First-principles data

Within DFT-HSE06, a tungsten substitutional on aluminum in B3 aluminum phosphide is found to have a d_min(W–P), q = -1 of 2.34 Å and a W dopant offset from the lattice site at q = -1 of 0.04 Å.
An H atom (neighbours Zn at 1.71 Å (which has 4 O); nearest O at 2.17 and 2.43 Å) with the most spin in its sphere at an O vacancy holding two H (charge +1; as two H on metals; the missing O was bonded to 2 In and 1 Ga; nearest metals Ga at 1.7 Å, In at 2.1 Å, Zn at 3.1 Å, In at 3.3 Å and Zn at 3.3 Å) in amorphous In-Ga-Zn-O (In:Ga:Zn = 5:1:6) was studied in LAK on r²SCAN geometries (remark: a learned potential made the glass; the structure isn't a minimum in HSE06; this form is never the stable one in HSE06), where its ¹H isotropic hyperfine coupling constant equals 880 MHz, its ¹H HFCC (smallest-magnitude principal component) equals 876 MHz, its ¹H hyperfine coupling tensor principal component (intermediate in magnitude) equals 881 MHz and its strongest principal hyperfine coupling to the hydrogen-1 nucleus equals 883 MHz.
Pt on Zn's site in wurtzite ZnO (P63mc) was studied in DFT-HSE06 (remark: spin-orbit coupling matters here, and is left out; less sure for a partly filled d or f shell; the host's gap may be too narrow), where its (2+/+) double donor level above the valence band equals 0.73 eV, its (2+/+) double donor level below the conduction band equals 1.81 eV, its (+/0) donor level above the valence band equals 1.93 eV, its (+/0) donor level below the conduction band equals 0.61 eV, its (0/-) acceptor level above the valence band equals 2.38 eV and its (0/-) acceptor level below the conduction band equals 0.16 eV.
Within DFT-r2SCAN, a free-standing (101) nanofilm (thickness 0.44 nm) of tetragonal titanium trialuminide (Al3Ti) (I4/mmm) (D022 structure, 5 atomic layers, both faces Al-terminated and cut 0.87 Å above the next Al layer, 300 K, current along [010]) (remark: not checked against measurements; magnetic here, unlike the bulk, perhaps spuriously; functionals differ widely on its moments) is found to have a ballistic conductance per unit width for a Fermi level shift of -0.2 eV of 3.17 G₀/nm, a ballistic conductance per unit width for a Fermi level shift of -0.1 eV of 2.87 G₀/nm, a ballistic conductance per unit width for a Fermi level shift of +0.1 eV of 2.85 G₀/nm and a ballistic conductance per unit width for a Fermi level shift of +0.2 eV of 3.82 G₀/nm.
The reaction Ni(CNCH3)* + 2 Cl* → Ni vacancy + NiCl2(CNCH3)(g) at a top Ni atom (originally bonded to 5 Cl) on NiCl2(10-14) (1.44 nm² cell) was studied in rev-vdW-DF2//r²SCAN+rVV10 (remark: not checked against measurements; another spin state is close in energy), where its energy cost of releasing the etch product from the surface into the gas phase equals 2.65 eV.
Within HSE06 on r²SCAN geometries, a Zn atom (neighbours O at 1.88, 1.92 and 1.97 Å; nearest metal In at 3.00 Å; 2.42 Å from the defect) at an O vacancy (charge +1; the missing O was bonded to 1 In and 2 Zn; nearest metals Zn at 1.9 Å, In at 2.0 Å, Zn at 2.4 Å, Zn at 2.8 Å and In at 3.4 Å) in amorphous In-Ga-Zn-O (In:Ga:Zn = 1:1:2) (remark: a learned potential made the glass; this form is never the stable one in HSE06) is found to have a spin-up minus spin-down s-electron count in the atomic PAW sphere of 0.005 electrons, a np↑ − np↓ within the atomic PAW sphere of 0.007 electrons and a nd↑ − nd↓ in the atom's PAW sphere of 0.006 electrons.
the decomposition of surface-bound CH3NC(CH3)NCH to surface-bound CH3NC(CH3)NC and hydrogen adatom on Cu(111) was studied in RPBE//rev-vdW-DF2 (remark: not checked against measurements), where its reaction energy at infinite separation of the adsorbed species equals -0.05 eV.
Within DFT-HSE06, the ruthenium interstitial in ferroelectric orthorhombic hafnium oxide (chemical potentials referenced to the elemental phases) (remark: a lower state may be missing; an unsure finite-size correction; a hybrid suits this metal reservoir poorly; not checked against measurements) is found to have a ΔEf(q = +5) with the Fermi energy at the VBM of -4.39 eV.
The reaction Cl* + H* → HCl(g) (recombinative desorption) at an atom of a step's edge and a top atom bonded to it (C-Cl and Si-H) on stepped 4H-SiC(0001) surface with bilayer steps, H-terminated except at the reaction site (surface cell area 2.62 nm²) was studied in HSE06-D3(BJ)//r²SCAN+rVV10 with a ωB97M-V cluster correction (remark: not checked against measurements; other bonds change too; the surface rearranged as it relaxed), where its ΔE to the non-interacting products (reaction energy) equals 1.92 eV.
Within B2GP-PLYP-D3(BJ)//ωB97X-D3(BJ), the dissociation of gaseous In(NCO)2 into In(NCO) and NCO (remark: not checked against measurements) is found to have a D_0 of 1.75 eV.
single Y adatom on freestanding single-layer h-BN with an N-centred tetravacancy (central N and its three neighbours removed) (adatom binding site, substrate supercell of 68 atoms) was studied in HSE06+rVV10 on r²SCAN+rVV10 geometries, where its highest occupied level relative to vacuum on the atom side equals -6.38 eV and its LUMO level, with the atom-side vacuum level as zero equals -5.47 eV.
Within DFT-r2SCAN, an O atom (bonded to 1 In and 3 Zn; 2.89 Å from the defect) (the lower in coupling of 2 such) at an O vacancy holding one H (charge +1; as H on metal; the missing O was bonded to 1 In and 4 Zn; nearest metals Zn at 1.8 Å, Zn at 2.2 Å, In at 2.2 Å, Zn at 2.6 Å and Zn at 2.7 Å) in amorphous indium-zinc oxide (1:5 In:Zn) (remark: such values missed their lab check; a learned potential made the glass) is found to have a ¹⁷O quadrupolar coupling constant C_Q of -2.64 MHz and an EFG tensor asymmetry of 0.36.
Within DFT-HSE06, a chromium substitutional on barium in rhombohedral barium titanate is found to have a d_min(Cr–O), q = +4 of 1.52 Å, a Cr dopant offset from the lattice site at q = +4 of 1.26 Å, a d_min(Cr–O), q = +3 of 1.52 Å, a Cr dopant offset from the lattice site at q = +3 of 1.21 Å, a d_min(Cr–O), q = +1 of 1.84 Å and a Cr dopant offset from the lattice site at q = +1 of 1.02 Å.
A Ga atom (with a share of the trapped electrons; neighbours O at 1.88, 1.88 and 1.94 Å; nearest metal Ga at 2.46 Å; 1.31 Å from the defect) at an O vacancy holding one H (charge -1; as H on metal; the missing O was bonded to 3 Ga; nearest metals Ga at 1.3 Å, Ga at 1.8 Å, Ga at 2.5 Å, Ga at 3.0 Å and Ga at 3.1 Å) in amorphous form of Ga2O3 was studied in DFT-r2SCAN (remark: such values missed their lab check; a learned potential made the glass; metals trap two of the electrons, and in HSE06 such forms are almost never as stable as charge +1), where its ⁷¹Ga QCC (C_Q) equals -17.0 MHz and its EFG tensor asymmetry equals 0.88.
An inhibitor layer of bis(dimethylamino)dimethylsilane (bound by SiMe2(NMe2)2 + 2 H* → SiC4H13N* + C2H7N) on amorphous WO3 with 4.1 OH/nm² (model of the native oxide on W) (1.46 nm² surface unit cell) was studied in rev-vdW-DF2//r²SCAN+rVV10 (remark: r2SCAN+rVV10 missed its lab check on layers' densities and losses; one patch of a glass that a learned potential made; the first product reacted further), where its areal density at saturation (limit: no sites left, or further molecules bound more than 1.1 eV less strongly than the first) equals 1.4 molecules per nm².
Within r²SCAN+rVV10, wurtzite Al0.75Sc0.25N alloyed with Ga at 8.33% of the cation sites ((0001) film, εxx = εyy = -3%, single SQS cell (Al32Sc12Ga4N48)) is found to have a density (ρ) of 3.723 g/cm^3, an effective polar phonon frequency for E ⊥ c of 647 cm-1 and an effective polar phonon frequency (∥ c) of 573 cm-1.
Within rev-vdW-DF2, zinc incorporated at one Al lattice site 4.7 Å beneath the Al-terminated (001) surface of CuAl2 (θ) is found to have a height h of Zn above the top atoms of the bare surface of -4.69 Å, a displacement Δr of Zn from its nominal lattice site of 0.01 Å, a shortest d(Zn–Cu) of 2.59 Å, a shortest d(Zn–Al) of 2.70 Å, a Bader charge on Zn of -0.13 e and a maximum atomic displacement d_max in the host of 0.05 Å.
Within harmonic transition-state theory on RPBE//rev-vdW-DF2, the decomposition of surface-bound CH2CH(CH)O to surface-bound CH2CH(C)O and hydrogen adatom on Mo(321) is found to have a log₁₀ of the forward rate constant kf (s⁻¹) at 200 °C of 13.0, a log₁₀ of the forward rate constant kf (s⁻¹) at 300 °C of 13.1, a log₁₀ of the forward rate constant kf (s⁻¹) at 400 °C of 13.1 and a common logarithm of the rate constant of the back reaction in s⁻¹ per site, at 300 °C and unit coverages of 3.4.
wurtzite-type AlN with strontium substituted on 4.17% and zirconium on 4.17% of the cation sites (cell and ions relaxed to zero stress, single Al44Sr2Zr2N48 SQS cell) was studied in DFT (LDA), where its κ⊥ (static, perpendicular to c, fixed strain) equals 8.90 and its static dielectric constant along c at fixed strain equals 11.43.
Within r²SCAN+rVV10, polar orthorhombic (Pca21) ZrO2 with Ce on 6.25% of the cation sites ((111) film at -1% biaxial strain, one quasi-random Zr30Ce2O64 cell, uniform polarization reversal with oxygen crossing the cation planes, through Pbcm) (remark: not checked against measurements) is found to have an energy barrier for polarization reversal of 125.0 meV per formula unit, a relative energy of the reversed state (initial state = 0, dopants not redistributed) of 2.5 meV per formula unit, a half the switched polarization along c of 67.0 μC/cm2 and a spontaneous polarization in the film thickness direction of 39.5 μC/cm2.
Within HSE06 on r²SCAN+rVV10 geometries, wurtzite GaN alloyed with Gd at 8.33% of the cation sites ((0001) thin film, in-plane biaxial strain -2%, one Ga44Gd4N48 quasirandom supercell, homogeneous ferroelectric switching along the path through the planar h-BN-like configuration) (remark: 4f levels left out) is found to have a theoretical energy gap (at the transition state) of 2.92 eV.
a parallel bilayer of InSe sliding from AbbA BccB to AbbA CaaC stacking (under a vertical pressure of 8 GPa, sites lettered from the bottom, anions in capitals) was studied in optB86b-vdW (remark: not checked against measurements; sensitive to the choice of valence shells), where its activation energy for interlayer sliding equals 114.71 meV per unit cell, its energy barrier per unit area for interlayer sliding equals 8.188 meV/Å² and its maximum shear stress along the interlayer sliding path equals 1887 MPa.
F-substituted α-quartz SiO2(0001) (2.8 O nm⁻² removed from the clean siloxane surface, 2 F added per O removed) (surface unit cell of 1.44 nm²) was studied in r²SCAN+rVV10 (remark: a rebuilt layer, which a real surface needn't reach), where its mean QTAIM (Bader) atomic charge of added F bonded to 1 Si equals -0.86 e and its average F-Si distance for added F with 1 bonded Si neighbors equals 1.568 Å.
Within DFT-r2SCAN, an In atom (neighbours O at 2.07, 2.14, 2.24, 2.24, 2.26 and 2.33 Å; nearest metal In at 3.20 Å; 5.22 Å from the defect) at an O vacancy (charge +1; the missing O was bonded to 3 In; nearest metals In at 2.0 Å, In at 2.1 Å, In at 2.5 Å, In at 3.4 Å and In at 3.7 Å) in amorphous form of In2O3 (remark: a learned potential made the glass; this form is never the stable one in HSE06) is found to have a spin-up minus spin-down s-electron count in the atomic PAW sphere of 0.002 electrons, a np↑ − np↓ within the atomic PAW sphere of 0.001 electrons and a nd↑ − nd↓ in the atom's PAW sphere of 0.001 electrons.
The reaction SiH4(g) → SiH3* + H* (dissociative adsorption) at the two atoms of one dimer (bare Ge and bare Ge) on clean Ge(001)-2x1 with its in-plane lattice constant changed by +1.5% (surface cell area 2.64 nm²) was studied in r²SCAN+rVV10, where its TS distance between the Si and Ge atoms that become bonded equals 2.73 Å, its TS distance between the H and Ge atoms that become bonded equals 1.70 Å, its R(Si-H) in the transition-state geometry, bond broken equals 1.74 Å and its lower bound on the size of the imaginary frequency along the reaction coordinate at the TS equals 242 cm-1.
Within ωB97M-V//ωB97X-D3(BJ), the loss of Cl⁻ from CCl2 on gas-phase electron attachment to leave neutral CCl (remark: not checked against measurements) is found to have a 0 K thermochemical limit for the reaction of -0.23 eV.
an isolated pair of neutral Mg and Ca atoms (lowest electronic state found, spin-unrestricted) was studied in scalar-relativistic Hartree-Fock (remark: unlike r2SCAN's), where its number of excess majority-spin electrons at a distance of 2 Å equals 0.00, its number of excess majority-spin electrons at a distance of 2.4 Å equals 0.00, its number of excess majority-spin electrons at a distance of 2.6 Å equals 0.00 and its number of excess majority-spin electrons at a distance of 2.8 Å equals 0.00.
Within TASK on r²SCAN+rVV10 geometries, a shorted parallel-plate capacitor made of (0001)-oriented WZ AlN and (111)-oriented, hafnium-terminated HfN electrodes (8 cation layers, mismatch taken up by straining the rock-salt HfN, abrupt interfaces, no domain walls) (remark: the same calculation in r2SCAN+rVV10 missed its lab check; includes any change in the interface's bonding) is found to have a Φn(P away from electrode) − Φn(P toward electrode) of -1.73 eV.
gaseous MoCp2Cl2 (name: dichlorobis(cyclopentadienyl)molybdenum) was studied in ωB97M-V//ωB97X-D3(BJ), where its Mo 4d weight in the excess-electron MO of the fragmented anion equals 80 %, its C 2p weight in the excess-electron MO of the fragmented anion equals 14 % and its rms radius of the added electron's orbital after fragmentation of the anion equals 1.5 Å.
Within PW6B95-D3(BJ)//ωB97X-D3(BJ), the protonolysis reaction MoO2Br2(g) + N2H4(g) → MoO2(NH2NH)Br(g) + HBr(g) (remark: the same calculation in ωB97M-V missed its lab check on transition metals' reaction enthalpies) is found to have a molar reaction enthalpy ΔrH at T = 298 K of 20.1 kJ/mol.
Within PBE0-D3(BJ)//ωB97X-D3(BJ), dissociative ionization of gaseous CN by electron impact to form N⁺ + C + 2 e⁻ (parent molecule: cyano radical) (remark: not checked against measurements) is found to have a 0 K thermochemical limit for the reaction of 22.30 eV.
A C atom (in C2H3O; bonded to O and C, and to N of the surface) of reacted acetic acid (split into C2H3O (on N and Si) and OH (on Si)) on clean (0001) surface of β-Si3N4 (adsorbate coverage of 0.67 per nm²) was studied in HSE06 ΔSCF on r²SCAN+rVV10 geometries (remark: not checked against measurements; the surface is metastable, as it has a lower form; other products may be lower; less sure, as electrons probably drifted into a level that the hole pulls down), where its chemical shift ΔEb of the carbon 1s binding energy relative to carbon bonded to 2 oxygen atoms and to carbon in AcOH vapour equals -1.03 eV.